Crystal & Symmetry & Case & Functional & Result \\
\hline
silicon & Fd-3m & Ge_Si at the extrinsic Frank partial, Burgers vector 1/3⟨111⟩, line along ⟨110⟩, fault plane (111), core structure: 5/7 ring, with every atom fourfold, one defect per 15.4 Å of line & r2SCAN & d_min(Ge–X) in bulk, X = any neighboring atom, charge state 0 2.39 angstrom; Löwdin atomic charge on Ge in the bulk (q = 0) -0.08 e; defect-induced volume change upon relaxation in the bulk, charge 0 2.2 Å^3 \\
cobalt & P63/mmc & Ge_Co at a basal <a>-type edge dislocation, slip vector 1/3⟨11-20⟩, slip plane (0001), line sense along ⟨1-100⟩, linear defect density 1 per 8.7 Å & RPBE & Ge nearest-neighbour distance at the dislocation core 2.45 angstrom; Löwdin Q(Ge), core site -0.84 e; Hirshfeld-projected atomic moment of germanium at the dislocation core 0.09 Bohr magnetons; distance of the lowest-energy site from the dislocation core centre 3.1 angstrom; percentage excess in Voronoi volume at its preferred site in the pristine core 6.3 % \\